Computed values

Within r²SCAN, Ni at the Σ3 (111)[1-10] symmetric tilt grain boundary in fcc Cu (substituting for Cu on the boundary plane, one solute atom per 0.66 nm²) (remark: this method missed its lab check) is found to have a segregation energy relative to a substitutional site in bulk Cu (negative = favorable segregation) of 0.03 eV.